Calculated properties

At the r2SCAN+D4 level, Zn2PN3 in Cmc21, no. 36 shows a ΔHf of -0.61 eV atom⁻¹.

At the r2SCAN+D3 level, Cs3Nb2AsSe11 in Cc shows a ΔHf of -0.89 eV atom⁻¹.

According to optB88-vdW, Cs2ZnSn3Se8 in P212121, no. 19 has a ΔHf of -0.69 eV atom⁻¹.

According to RPA, ZrIrSn in P-62c (on the r2SCAN structure) (remark: from hcp Zr and white Sn) has a ΔHf of -0.86 eV atom⁻¹.